First-principles data

| compound | symmetry | system | theory | remark | result | measured |
|---|---|---|---|---|---|---|
| ordered In0.75Al0.25Sb | P2/m | - | DFT (PBEsol) | - | average volume per atom 26 Å^3/atom | - |
| MnRuBi3 | Cmmm | - | MACE-MPA-0 (machine-learned potential) | - | isotropic shear modulus μ (Hill approximation) 15.22 GPa; modulus of elasticity (Hill average) 40.99 GPa; Hill-averaged Poisson ratio 0.346; polycrystalline longitudinal elastic wave velocity vl 2.507 km s⁻¹; transverse sound velocity vt of the polycrystalline aggregate 1.216 km s⁻¹; θD from elastic constants 138.6 K | - |
| Zr2W3Ni | C2 | 8 GPa | HSEsol | - | D(E) averaged from about 0.2 eV below to about 0.2 eV above EF 0.593 states/eV per atom | - |
| C5H7F2N5 | Pnma | - | r2SCAN+D3(BJ) | - | computed min. direct gap 3.611 eV | - |
| ordered Hf0.5Zr0.5B | P4/mmm | - | DFT (PBEsol) | without LO-TO splitting | top zone-centre optical mode 556 cm-1 | - |
| NbPt3S3Se5 | P3m1 | uniaxial [0001] strain of +0.75% | HSE06+D3(BJ) | - | D(E) averaged from about 0.4 eV below to about 0.4 eV above EF 0.229 states/eV per atom | - |
| TiNbCo5Al | Pmm2 | - | HSE06 hybrid DFT | - | computed energy band gap 0.0 eV | - |
| Hf4MnCu | P4/mmm | -0.5% uniaxial strain along [100] | DFT (PBEsol) | - | magnetic moment 0.1 μ_B/atom | - |
| MnFePtNi | Pmmm | - | MS2 | - | computed energy band gap 0.0 eV | - |
| Mg2HgCdSe4 | P31m | - | DFT (PBEsol) | - | computed energy band gap 0.7 eV | - |
| Mn3In2Si | Cmmm | - | OFR2 | doubtful: the cells may differ in a second way, such as a distortion that only some of them made, so their differences needn't come from the stated change | magnetic moment 1.4 μ_B/atom | - |
| Hf3Pt2NiSi3 | P3m1 | - | HSE06 hybrid DFT | - | computed min. direct gap 1.855 eV; hole effective mass (harmonic mean over directions) 0.460 m_e | - |
| Ti2AlC MAX phase | P63/mmc | +3% biaxial strain in the (10-10) plane | HSE03 | - | D(E) averaged from about 0.2 eV below to about 0.2 eV above EF 0.266 states/eV per atom; strain-induced change in total energy 25.86 meV per atom; average in-plane normal stress (+ tensile, − compressive) 9.361 GPa | - |
| Al3Co4Ag | P3m1 | - | PET-OMat-S (machine-learned potential) | - | average volume per atom 13 Å^3/atom | - |
| RuZrNbN2 | R3m | -3% uniaxial strain along [0001] | MACE-MPA-0 (machine-learned potential) | - | average volume per atom 12 Å^3/atom | - |
| cubic strontium titanium oxide | - | +2.4% biaxial strain parallel to (111), zero out-of-plane strain | optB88-vdW | - | computed energy band gap 1.6 eV | unstrained SrTiO3 (cubic perovskite, Pm-3m): band gap = 3.25 eV |